DFT results

Calculations on neutral Sn(i) in SnGa2Mg3O8 (#8) (28-site supercell, all Δμ = 0 relative to the elemental phases) with PBEsol yield a formation energy of 6.6 eV.